First-principles data

Task: estimate the TM result for the point defect Ti_{Ca} in CaCu4In (F-43m, No. 216) (1 in 4) (remark: doubtful: it includes the strain energy of another functional's geometry).
Answer: substitution energy 0.19 eV

Task: estimate the DFT-HSE06 result for the point defect Cd_{Pd} (13-fold site) in Pd6Al5 (C2/m, No. 12) (1 in 18) (remark: doubtful: a label or description may not fit the structure that was computed).
Answer: substitution energy 1.13 eV

Q: What does DFT (LDA) give for Se substituting for P in PdP3 (Im-3) (1 in 24) (remark: doubtful: it includes the strain energy of another functional's geometry)?
A: The substitution energy is 0.84 eV.

Q: What does DFT-HSE06 give for the point defect Fe_{Sn} in NbSnS2Se2 (P-3m1, No. 164) (1 in 4) (remark: doubtful: it includes the strain energy of another functional's geometry)?
A: The substitution energy is 0.58 eV.

Task: estimate the PET-OMat-S (machine-learned potential) result for the point defect Co_{Mg} in MgZr2N3 (Pnma, No. 62) (1 in 8).
Answer: substitution energy 2.54 eV

Q: What does PET-OMat-S (machine-learned potential) give for the point defect Ru_{Nb} in 2H-niobium diselenide (P6_3/mmc, No. 194) (1 in 8) (remark: doubtful: it includes the strain energy of another functional's geometry)?
A: The substitution energy is 0.94 eV.

Q: What does DFT-PBEsol give for the point defect Al_{Ga} (4-fold site) in BaAu2Ga2 (P4/nmm, No. 129) (1 in 16)?
A: The substitution energy is -0.04 eV.

Q: What does SevenNet-0 (machine-learned potential) give for the point defect Y_{Ca} (next to 4 Ca and 12 Pt) in Ca3LaPt8 (Cm, No. 8) (1 in 9)?
A: The substitution energy is -0.53 eV.

Task: estimate the SCAN+rVV10 result for the point defect Ga_{Sn} (site 2 of 3) in Mg4Pd2Sn5 (P2/m, No. 10) (1 in 15) (remark: doubtful: it includes the strain energy of another functional's geometry).
Answer: substitution energy 0.07 eV

Task: estimate the DFT (LDA) result for Se substituting for O (site 3 of 5) in BaTiO3 (C2221) (1 in 18) (remark: doubtful: it includes the strain energy of another functional's geometry).
Answer: substitution energy 5.35 eV

Q: What does DFT-HSE06 give for the point defect Al_{Sn} in MgTl2SnTe4 (I-42m, No. 121) (1 in 4)?
A: The substitution energy is -0.11 eV.

Q: What does r2SCAN+D3(BJ) give for the point defect In_{Ge} in tetragonal molybdenum digermanide (1 in 18)?
A: The substitution energy is 0.96 eV.